{"compound": "Y3Co13B2", "space_group": "P6/mmm", "method": "r2SCAN", "net moment [μB/atom]": 1.0}